Computed values

We ran DFT-HSE06 on the (101) face of MgZrN2 (magnesium zirconium nitride) [I41/amd, #141] (outermost layer MgN, subsurface ZrN, from the bulk band edges) and found that its CBM depth below vacuum is 3.06 eV.

We ran r2SCAN+rVV10 on the (100) face of VO3 (vanadium oxide) [C2/m, #12] (outermost layer VO2, subsurface O, from the bulk band edges) and found that its CBM depth below vacuum is 6.73 eV.

We ran r2SCAN+U on the (010) face of MnFeSi2O6 [C2/c, #15] (outermost layer a half layer of Fe, subsurface 2 O, from the bulk band edges) and found that its CBM depth below vacuum is 2.83 eV.

We ran DFT-HSE06 on the (010) surface of MgZnS2 [Pmc21] (ending in ZnS over MgS, from the bulk band edges) and found that its CBM depth below vacuum is 3.47 eV.

We ran DFT-r2SCAN on the (103) surface of Cu2GaAlSe4 [I-42m] (ending in half a plane of Cu over Se and Ga, from the bulk band edges) and found that its CBM depth below vacuum is 4.30 eV.

We ran DFT-HSE06 on the (001) face of Cs2RbCo(CN)6 [P21/c, #14] (outermost layer a half layer of Cs2N2, subsurface C, from the bulk band edges) and found that its CBM depth below vacuum is 0.73 eV.

We ran r2SCAN+rVV10 on the (010) face of Cd3Te2Se [Cc, #9] (outermost layer Cd, subsurface Te, from the bulk band edges) and found that its CBM depth below vacuum is 4.57 eV.

When the (132) surface of MnFe3O5 [Cmcm] (ending in O (out of FeO) over Fe (out of FeO) and O, from the bulk band edges) is calculated with DFT-HSE06, the CBM depth below vacuum is 2.90 eV.

We ran DFT-r2SCAN on the (100) face of Bi6MgNb3O18 (bismuth magnesium niobium oxide) [P1, #1] (outermost layer O, subsurface Bi, from the bulk band edges) and found that its CBM depth below vacuum is 5.99 eV.

When the (21-30) face of Pr4NS3Cl3 [P63mc, #186] (outermost layer Cl (out of SCl), subsurface SCl (out of PrNSCl), a half layer of Pr, a half layer of Pr, SCl, a half layer of Pr, PrN (out of PrNSCl), S (out of SCl) and SCl, from the bulk band edges) is calculated with DFT-HSE06 (remark: 4f levels left out), the CBM depth below vacuum is 2.42 eV.

When the (100) face of Sr2C3 (strontium carbide) [Fdd2, #43] (outermost layer SrC, subsurface C, from the bulk band edges) is calculated with DFT-HSE06, the CBM depth below vacuum is 0.53 eV.

When the (110) face of Gd2NCl3 [Pbcn, #60] (outermost layer a half layer of Cl, subsurface Cl, pattern: 1 of 2 that end so, from the bulk band edges) is calculated with DFT-r2SCAN, the CBM depth below vacuum is 2.82 eV.